Simulation summary

r²SCAN run on hexagonal CCo2Ge3Ta3 (P63/mcm) finished: density = 12.23 g/cm³, energy above competing phases = 217 meV/atom, cohesive energy = 6.09 eV/atom, states at Fermi level = 0.26 per eV per atom